Simulation summary

the gas-phase dissociative electron attachment e⁻ + IrMe(CO)4 → Ir(CO)4⁻ + CH3
functional: PBE0-D3(BJ)//ωB97X-D3(BJ)
remark: not checked against measurements
minimum energy thermochemically required for the reaction at 0 K: -0.70 eV